* MnFeRh2 (space group Fm-3m): GGA-PBE (remark: doubtful: it includes the strain energy of another functional's geometry) energy of mixing from FeRh and MnRh in the Pm-3m structure 9.456 meV/atom